Ru(PF3) adsorbed on Ru(0001) precovered with 9.8 O per nm² (1.02 nm² cell) was studied in rev-vdW-DF2, where its shortest bond from adsorbate Ru to surface Ru equals 2.40 Å, its Ru-P bond length within the adsorbate equals 2.21 Å and its F-P bond length within the adsorbate equals 1.57 Å.